Simulation summary

- S at the Σ5 (310)[001] symmetric tilt grain boundary in bcc Mo, one solute atom per 0.78 nm²: RPBE (remark: only its sign in r2SCAN was checked against measurements) Rice-Wang change in the work of separation per solute atom (negative if embrittling) (solute at its most stable site on either fracture surface) -2.44 eV